Within r2SCAN, the (010) face of TaNb3Ru4 (Cmmm) (11.9 Å thick) (remark: doubtful: it includes the strain energy of another functional's geometry) is found to have a surface energy σ of 3.08 J/m2.